{"compound": "clean (2 × 1) Si(001) surface", "system": "gain peak (mostly the Si-H stretch of SiH bonded to three Si) in the infrared difference spectrum (after less before, reacting groups only, field normal to the surface, 20 cm-1 line width) of the step SiH2Cl2(g) → SiHCl2* + H* (at the two atoms of one dimer (bare Si and bare Si)), cell area 2.4 nm²", "method": "r2SCAN+rVV10", "remark": "not checked against measurements; the product may have lower forms", "IR intensity gain per cell, expressed as a single line of equal peak height [km/mol]": 8.5}